| crystal | space group | functional | result | expt. |
|---|---|---|---|---|
| Na3Mg3Sc3TeSe8 | Cm | r²SCAN | density 3.87 g/cm³; energy above competing phases 31 meV/atom; cohesive energy 4.03 eV/atom | - |
| Bi3SbTe6 | P21/m | r2SCAN+rVV10 | density 7.07 g/cm³; energy above competing phases 43 meV/atom; cohesive energy 2.74 eV/atom | - |
| GeSiB23As23 | P3m1 | r2SCAN+rVV10 | density 5.16 g/cm³; energy above competing phases 49 meV/atom; cohesive energy 4.75 eV/atom | - |
| argentic oxide | C2/m | r²SCAN | density 7.72 g/cm³; cohesive energy 2.99 eV/atom; states at Fermi level 0.203 per eV per atom | AgO (P21/c): density 7.44 g/cm³ (293 K) |
| Be2GeO4 | Pnnm | r²SCAN | density 4.61 g/cm³; energy above competing phases 107 meV/atom; cohesive energy 5.65 eV/atom | Be2GeO4 (R-3): density 3.868 g/cm³ |
| ordered CdSb0.5As0.5 | Pca21 | r2SCAN+rVV10 | density 6.70 g/cm³; energy above competing phases 5 meV/atom | - |
| Ba3Hf2TiS9 | P63/mmc | r²SCAN | density 5.03 g/cm³; energy above competing phases 39 meV/atom; cohesive energy 5.38 eV/atom | - |
| Li2MgSc4Ge2Si6O24 | P-1 | r²SCAN | density 3.28 g/cm³; energy above competing phases 45 meV/atom; cohesive energy 6.20 eV/atom | - |